{"compound": "NaAlTi3O8", "space_group": "Cm", "method": "HSE", "calculated electronic band gap [eV]": 4.3}
{"compound": "Sr5Pa3O12", "space_group": "P-62m", "method": "HSE", "calculated electronic band gap [eV]": 0.0}
{"compound": "monoclinic MnTeSe4", "space_group": "C2/m", "method": "HSE", "calculated electronic band gap [eV]": 0.0}
{"compound": "monoclinic Na3Ca2AmO6", "space_group": "C2/m", "method": "HSE", "calculated electronic band gap [eV]": 3.0}
{"compound": "orthorhombic Dy3Ga5", "space_group": "Pnma", "method": "r²SCAN", "remark": "4f levels left out", "calculated electronic band gap [eV]": 0.0}
{"compound": "orthorhombic TlVO3", "space_group": "Pbcm", "method": "r²SCAN", "calculated electronic band gap [eV]": 3.1}
{"compound": "orthorhombic ZnNiVO4", "space_group": "C222_1", "method": "r2SCAN+U", "calculated electronic band gap [eV]": 1.3}
{"compound": "monoclinic BeP", "space_group": "C2/m", "method": "HSE", "calculated electronic band gap [eV]": 0.7}
{"compound": "tetragonal Cs2MnICl6", "space_group": "I4/mmm", "method": "HSE", "calculated electronic band gap [eV]": 1.5}
{"compound": "monoclinic GeBr2", "space_group": "P2_1/c", "method": "HSE", "calculated electronic band gap [eV]": 3.5}
{"compound": "cubic Rb2CdGeCl6", "space_group": "Fm-3m", "method": "HSE", "calculated electronic band gap [eV]": 2.6}
{"compound": "trigonal CdSbAsO6", "space_group": "P-31c", "method": "HSE", "calculated electronic band gap [eV]": 3.8}
{"compound": "trigonal NaLiCdTe2", "space_group": "P3m1", "method": "HSE", "calculated electronic band gap [eV]": 1.9}
{"compound": "hexagonal CaPdO3", "space_group": "P6_322", "method": "HSE", "calculated electronic band gap [eV]": 3.4}
{"compound": "monoclinic NiPtSe4", "space_group": "P2/m", "method": "r2SCAN+rVV10", "calculated electronic band gap [eV]": 0.0}
{"compound": "monoclinic KUTiO5", "space_group": "C2/c", "method": "HSE", "calculated electronic band gap [eV]": 3.8}